4H-SiC (P63mc), Al on Si's site next to Mg on Si's site, 4H polytype, charge 0, spin 3/2, on the hexagonal site of Si and the quasi-cubic site of Si, about Cs symmetry, nucleus: Si with 4 C at 1.85 to 1.89 Å, 3.84 Å from the atom with the most spin, mean of 4 alike
functional: PBEsol on HSE06 geometries
net unpaired spin inside the atomic Voronoi polyhedron: 0.012 electrons